| Compound | Space group | System | Functional | Result |
|---|---|---|---|---|
| Zn$_{2}$Cu$_{3}$Ca | P6/mmm | - | phonons alone in r2SCAN, at 300 K | electron mean free path at 300 K 14.4 nm; ρ$_{ph}$(300 K) from r2SCAN with any SOC correction 7.09 μΩ·cm |
| MgZn2As2 | P-3m1 | (0001) surface | r2SCAN+rVV10 | surface energy 0.71 J m-2 |
| ordered Zr$_{0.5}$Ti$_{0.5}$As | P6$_{3}$mc | - | phonons alone in r2SCAN, at 300 K | conduction-electron mean free path at 300 K calculated with r2SCAN plus any correction for spin-orbit interaction 6.6 nm; phonon-limited electrical resistivity at 300 K 41.79 μΩ·cm |
| Ga$_{2}$GeTe | I-42d | - | HSE06+D3 | enthalpy of formation -0.21 eV atom⁻¹ |
| Pb$_{3}$AlZr$_{5}$ | P6$_{3}$/mcm | - | r2SCAN, intrinsic part, bands filled at 300 K | σ$_{SH}$ (r2SCAN, spin ∥ spin current) 271 ħ/e S/cm; spin Hall conductivity σ$_{SH}$ from the r2SCAN meta-GGA -205 ħ/e S/cm |
| Bi$_{2}$Mg$_{2}$Sr | P-3m1 | (0001) slab | r2SCAN | surface energy 0.53 J m-2 |
| barium indium oxide | Ima2 | - | strained cells' stresses (r2SCAN) | longitudinal elastic constant c$_{l}$ (input to AMSET) 159 GPa |
| Laves phase Bi$_{2}$Cs | - | - | r2SCAN+rVV10 | atomic volume 37.9 Å³ per atom |